Y2C3N6 (space group C2/m, no. 12) was studied in PET-MAD-S 1.6 (machine-learned potential), where its bulk modulus equals 103 GPa.

Sr2AuNi2 (space group Immm, no. 71) was studied in DFT-PBEsol, where its bulk modulus equals 66 GPa.

Within DFT-PBEsol, Ge8S3Se4Te (space group R3m, no. 160) (remark: doubtful: it relaxed to a cell whose proportions differ from the given one's by over 8%) is found to have a bulk modulus of 49 GPa.

Al2GaN2As (space group P3m1) was studied in PET-OMat-S (machine-learned potential), where its bulk modulus equals 116 GPa.

Within DFT-r2SCAN, CoNi2Fe3 (space group C2/m, no. 12) (remark: doubtful: it relaxed to a cell whose proportions differ from the given one's by over 8%) is found to have a bulk modulus of 183 GPa.

Within PET-OMat-S (machine-learned potential), BaTl2Se4 (space group Cccm, no. 66) is found to have a bulk modulus of 22 GPa.

ordered Na2Se0.75S0.25 (space group Pm-3m, no. 221) was studied in DFT-PBEsol, where its bulk modulus equals 27 GPa.

Within DFT-PBEsol, PdSnSe2 (space group R-3m) is found to have a bulk modulus of 84 GPa.

CsRbIn2I6 (space group Cm, no. 8) was studied in PET-OMAD-S+D3(BJ) (machine-learned potential), where its bulk modulus equals 9 GPa.

Within PET-OMat-S (machine-learned potential), TiAlH6 (space group R-3, no. 148) (remark: doubtful: it relaxed to a cell whose proportions differ from the given one's by over 8%) is found to have a bulk modulus of 34 GPa.

Within AM05, Be4Te3O (space group P-43m, no. 215) is found to have a bulk modulus of 76 GPa.

Within DFT-PBEsol, CsRbCd2P2 (space group P4mm, no. 99) is found to have a bulk modulus of 24 GPa.

Rb2Na2Mg3ZnAs4 (space group Fmm2, no. 42) was studied in DFT-PBEsol, where its bulk modulus equals 23 GPa.

Within GFN1-xTB (tight binding), InGa3P3Sb (space group R3m, no. 160) is found to have a bulk modulus of 68 GPa.

CuAgIn2S2Se2 (space group P1, no. 1) was studied in PET-OMAD-S (machine-learned potential), where its bulk modulus equals 60 GPa.

Ti4ZnC2Sb (space group P-6m2, no. 187) was studied in PET-OMat-S (machine-learned potential), where its bulk modulus equals 117 GPa.

Within PET-OMat-S+D3(BJ) (machine-learned potential), RbAlSi (space group P63/mmc, no. 194) is found to have a bulk modulus of 36 GPa.

Within SG4, Cs3RbNa2Sb2 (space group P3m1, no. 156) is found to have a bulk modulus of 12 GPa.

Within DFT (LDA), half-Heusler HfIrBi is found to have a bulk modulus of 161 GPa.

ordered Ta0.5Nb0.5Pd (space group P4mm, no. 99) was studied in PET-MAD-S 1.6 (machine-learned potential), where its bulk modulus equals 187 GPa.

Within DFT-PBEsol, Ag2CdSiSeTe3 (space group Cm, no. 8) is found to have a bulk modulus of 48 GPa.

KTaN2 (space group I-42d, no. 122) was studied in PET-MAD-S 1.6+D3(BJ) (machine-learned potential), where its bulk modulus equals 56 GPa.

Within SevenNet-l3i5 (machine-learned potential), Al2C3N6 (space group R-3c, no. 167) is found to have a bulk modulus of 108 GPa.

NbRhCoNi3 (space group R3m, no. 160) was studied in PET-OMat-S (machine-learned potential) (remark: not the ground state), where its bulk modulus equals 209 GPa.